formula; symmetry; case; functional; d_min(Ru–Ru) [Å]; minimum Ru–W nearest-neighbor distance [Å]; minimum Ru–C nearest-neighbor distance [Å]; d_min(W–W) [Å]; minimum W–C nearest-neighbor distance [Å]; d_min(C–C) [Å]
WC; P-6m2; randomly placed Ru atoms on W sites, 2.9 per 100 lattice sites, or 6% of the W sites; PBEsol; 4.03; 2.81; 2.17; 2.81; 2.16; 2.79